First-principles data

According to r2SCAN+rVV10, the reaction BCl3(g) + H* → BCl2* + HCl(g) (exchange with a surface group; the two bonds swap partners) at a surface Si atom on H-covered Si(111) (1.15 nm² cell) (remark: its k-points omit Γ, so the gap may be too wide) has a slab LUMO energy relative to vacuum after the reaction step (any gaseous product removed) of -3.85 eV.

At the HSE06-D3(BJ)//r2SCAN+rVV10 level, the reaction O-H* + SiH3(NiPr2) → O-SiH2(NiPr2)* + H2 (first ligand exchange) on low-cristobalite SiO2(101) carrying 4.9 single (Q³) SiOH groups per 100 Å² (1.63 nm² cell) shows a slab LUMO energy relative to vacuum after the reaction step (any gaseous product removed) of -0.89 eV.